{"formula": "Ag2CoSnO4", "sg": "C2/m", "case": "no spin", "xc": "r2SCAN", "remark": "doubtful: it includes the strain energy of another functional's geometry", "E − E(FM start) [meV per Co atom]": 733.4}
{"formula": "intermetallic CoAg₂Al", "sg": "P3m1", "case": "spins alternating (0001) planes", "xc": "PBEsol", "remark": "doubtful: it includes the strain energy of another functional's geometry", "E − E(FM start) [meV per Co atom]": -0.99}
{"formula": "α-Co₂Si", "case": "no spin", "xc": "r2SCAN", "remark": "doubtful: it includes the strain energy of another functional's geometry", "E − E(FM start) [meV per Co atom]": 65.88}
{"formula": "intermetallic Co₃Pd₂", "sg": "I4/mmm", "case": "no spin", "xc": "PBEsol", "remark": "doubtful", "E − E(FM start) [meV per Co atom]": 314.0}